First-principles data

DFT (PBE) predicts that HgZn3S2Se2 (P3m1) has an E_f of -0.59 eV/atom. DFT (PBE) predicts that the zirconium nitride ZrN (P63/mmc, hexagonal) (under uniaxial strain of -3% in the [1-100] direction, other dimensions fixed) has an average nearest-neighbor distance ⟨dNN⟩ of 2.254 angstrom, a shortest Zr nearest-neighbour distance of 2.254 angstrom and a d_max from Zr to its first coordination shell of 2.289 angstrom. PET-OMat-S (machine-learned potential) gives Pb3Ge8C (Pm) a bulk modulus K of 46 GPa. Stillinger-Weber (force field) predicts that ordered CdS0.5Te0.5 (P3m1, trigonal) ((0001) biaxial strain, ε∥ = +4.5%, ε⊥ = 0) has a strain-induced change in total energy of 40.84 meV per atom and an average in-plane stress (σxx + σyy)/2 (tensile > 0) of 4.688 GPa. optB88-vdW predicts that ordered Mg0.5Cd0.5Te (P3m1, trigonal) (under 2 GPa pressure) has a harmonic average of the effective mass of holes over crystal directions of 0.309 m_0. In experiments on SrHfO3 (cubic perovskite, Pm-3m), the band gap is 6.1 eV. DFT (PBE) gives the strontium hafnium oxide SrHfO3 (P4/mbm, tetragonal) a calculated bandgap of 3.69 eV. DFT-LDA gives the zirconium silicide ZrSi (Fm-3m, cubic) (lattice fixed to that of ZrAs) a bulk modulus K of 112 GPa. PET-MAD-S 1.6 (machine-learned potential) gives In3As2Sb (I-4m2, tetragonal) a bulk modulus K of 51 GPa.